DFT results

DFT-r2SCAN predicts that ZrTiN2 [#12] (-4.5% [100] uniaxial strain) has a density of states within about 0.2 eV of the Fermi level of 0.372 states/eV per atom, an energy relative to the unstrained cell of 26.48 meV/atom and a uniaxial stress, positive in tension of -16.88 GPa.
HSE12s gives Cu8SF6 [R-3] a calculated band gap of 1.27 eV.
DFT-PBEsol gives AlAuB4 [#191] a volume of 9.3 Å³ per atom.
r2SCAN+D3(BJ)-ATM predicts that C6H4BClF3AsO2 [#15] has an energy of formation of -0.75 eV per atom.